{"formula": "Au₂Cu₃Zn₃", "sg": "Pmmm, no. 47", "xc": "r²SCAN", "unit-cell parameter a [Å]": 3.796, "b-axis length [Å]": 3.865, "c lattice constant [Å]": 7.537}
{"formula": "Cu2HgSiS2TeSe", "sg": "P1", "xc": "HSE06", "volume per atom [A^3/atom]": 22.3}
{"formula": "YFeC", "sg": "P4₂/mmc, no. 131", "case": "neutral Y-site vacancy (V_Y), periodic cell with 24 atoms", "xc": "PBEsol", "DOS within ~0.4 eV of E_F [states/eV per atom]": 0.806, "spin polarization around the Fermi energy [%]": -33.55, "total spin moment per cell [Bohr magnetons]": 9.684, "max. atomic spin moment m_s [Bohr magnetons]": 1.458}
{"formula": "RbGeF2Cl", "sg": "P21/m", "case": "(010) surface, 12.0 Å film", "xc": "optB88-vdW", "remark": "doubtful: it includes the strain energy of another functional's geometry", "surface formation energy [J m⁻²]": 0.27}
{"formula": "Sr₂Mg₂SiSn", "sg": "P2₁/m, no. 11", "xc": "optB86b-vdW", "remark": "doubtful: it includes the strain energy of another functional's geometry", "heat of formation [eV atom⁻¹]": -0.52}
{"formula": "Zr2CoSi2", "sg": "C2/m", "case": "(010) surface, 7.7 Å film", "xc": "HSE06", "DOS within ~0.2 eV of E_F [states/eV per atom]": 0.498}
{"formula": "CoPt", "sg": "P4/nmm, no. 129", "xc": "MEAM (force field)", "remark": "without LO-TO splitting", "highest phonon wavenumber at q = 0 (without LO–TO splitting) [cm⁻¹]": 226}
{"formula": "Cd₇Se₅Te₂", "sg": "R3m, no. 160", "case": "Hg-for-Cd substitution (Hg_Cd) (site 7 of 7), 1 out of 21", "xc": "PBEsol", "ΔE_sub [eV]": 0.67}
{"formula": "Ta₂Rh₅Ni", "sg": "Pbam, no. 55", "case": "neutral Ni-site vacancy (V_Ni), periodic cell with 32 atoms", "xc": "r²SCAN", "average nearest-neighbor outward relaxation at the defect site [Å]": -0.018, "greatest distance moved by any host atom [Å]": 0.061}
{"formula": "SbBO₃", "sg": "P1̄, no. 2", "case": "2D sheet, 2 ML", "xc": "r2SCAN+D3(BJ)", "computed electronic band gap [eV]": 3.51}
{"formula": "BiSeI (bismuth selenoiodide)", "sg": "P2₁/m, no. 11", "case": "2D sheet, number of layers: 1", "xc": "TASK", "ionization potential (IP) [eV]": 6.41, "experiment": "BiSeI (Pnma): ionisation energy = 6.3 eV (approximate; BiOI contamination observed on sample surface)"}
{"formula": "Al₈PAs₅Sb₂", "sg": "Cm, no. 8", "case": "neutral As-site vacancy (V_As) (site 4 of 5), periodic cell with 32 atoms", "xc": "PBEsol", "remark": "doubtful", "total spin moment per cell [Bohr magnetons]": 0.110, "max. atomic spin moment m_s [Bohr magnetons]": 0.020}
{"formula": "CaIrP", "sg": "P213", "xc": "PET-MAD-S 1.6 (machine-learned potential)", "lowest optical phonon frequency at Γ (imaginary shown as negative) [cm⁻¹]": 71.50}
{"formula": "Mg₃WRh₄", "sg": "I4/mmm, no. 139", "case": "neutral Rh-site vacancy (V_Rh), supercell size: 32 atoms, reference: pure elements", "xc": "PET-OMAD-S (machine-learned potential)", "formation energy E_f [eV]": 1.86}
{"formula": "K₂PdSSe", "sg": "Cm, no. 8", "xc": "MACE-MPA-0+D3(BJ) (machine-learned potential)", "volume per atom [A^3/atom]": 24.8}
{"formula": "La2BiTe", "sg": "R-3m", "case": "Br substituting for Te, 1 in 7", "xc": "BLYP", "DOS within ~0.4 eV of E_F [states/eV per atom]": 0.577}
{"formula": "AgInTe₂ (silver indium telluride)", "sg": "Pna2₁, no. 33", "case": "(010) surface, d_slab = 13.6 Å", "xc": "LDA", "remark": "doubtful: it includes the strain energy of another functional's geometry", "surface formation energy [J m⁻²]": 0.37}
{"formula": "LiNbO3-type MgTiO3", "sg": "R3c", "xc": "PBEsol", "lowest optical phonon frequency at Γ (imaginary shown as negative) [cm⁻¹]": 239.8}
{"formula": "RbTl3I4", "sg": "Cmmm", "case": "neutral O interstitial, 32-atom cell, from the pure elements", "xc": "HSE06", "remark": "doubtful: it includes the strain energy of another functional's geometry", "formation energy E_f [eV]": 0.78}
{"formula": "RuIrCo3", "sg": "Imm2", "xc": "PBEsol", "total magnetic moment per atom [μB per atom]": 0.40}
{"formula": "Ta2WTiC4", "sg": "I-4m2", "case": "(100) surface, 11.0 Å film", "xc": "r²SCAN", "DOS within ~0.2 eV of E_F [states/eV per atom]": 0.339}
{"formula": "Sc5SnBi4", "sg": "I4/m", "case": "(100) surface, 9.4 Å film", "xc": "r2SCAN+D3(BJ)+SOC", "workfunction [eV]": 4.27}
{"formula": "NiAl2O4", "sg": "I41/amd", "case": "C substituting for Ni, 1 in 4", "xc": "PBEsol", "DOS within ~0.4 eV of E_F [states/eV per atom]": 0.292, "spin polarization around the Fermi energy [%]": -84.08, "total spin moment per cell [Bohr magnetons]": 5.997, "max. atomic spin moment m_s [Bohr magnetons]": 1.570}
{"formula": "Y2Pt3PdGe4", "sg": "C222", "case": "Ni substituting for Pt (4-fold site), 1 in 9", "xc": "PBEsol", "ΔE_sub [eV]": 0.52}
{"formula": "Mg₂C₃ (magnesium sesquicarbide)", "sg": "Pnnm, no. 58", "xc": "PET-MAD-S 1.6 (machine-learned potential)", "incompressibility [GPa]": 95, "experiment": "Mg2C3 (β, monoclinic, C2/m): bulk modulus = 103 GPa"}
{"formula": "NiBiSe", "sg": "P2₁3, no. 198", "xc": "HSE06", "DOS within ~0.4 eV of E_F [states/eV per atom]": 0.384}
{"formula": "Sc₆Fe₃Zn₃B₂C", "sg": "C2/m, no. 12", "xc": "r²SCAN", "remark": "doubtful: the cell and its end members may not have kept one structure", "alloy formation enthalpy from the P4/mmm parent compounds Sc₂FeZnC and Sc₂FeZnB [meV/atom]": -5.057}
{"formula": "Ga₂Se₂Te", "sg": "I4₁md, no. 109", "case": "Ge-for-Se substitution (Ge_Se), 1 out of 16", "xc": "HSE06", "remark": "doubtful: it includes the strain energy of another functional's geometry", "ΔE_sub [eV]": 2.38}
{"formula": "TaFe₄Rh", "sg": "F4̄3m, no. 216", "case": "Ru-for-Fe substitution (Ru_Fe), 1 out of 16", "xc": "PBEsol", "unit-cell parameter a [Å]": 6.650, "average distance from the dopant site to its 6 nearest neighbors [Å]": 2.397, "ΔV_atom/V_atom [%]": 1.344}
{"formula": "TiWCo8Al2", "sg": "P3m1", "case": "neutral Co vacancy (site 1 of 4), 36-atom cell, from the pure elements", "xc": "SevenNet-l3i5 (machine-learned potential)", "formation energy E_f [eV]": 0.81}
{"formula": "CdAlSbSe (112̄0)", "sg": "R3m, no. 160", "case": "d_slab = 19.5 Å", "xc": "r2SCAN+D4", "surface formation energy [J m⁻²]": 0.57}
{"formula": "In3Ga3P2As4", "sg": "P1", "case": "S substituting for As (site 3 of 4), 1 in 8", "xc": "HSE06", "remark": "doubtful: it includes the strain energy of another functional's geometry", "ΔE_sub [eV]": 0.39}